r²SCAN predicts that In2TeS2 in I41md has a mean atomic volume of 32.2 Å^3/atom.
r²SCAN predicts that Nb4GaC3 in P63/mmc (no spin) has a mean atomic volume of 12.9 Å^3/atom.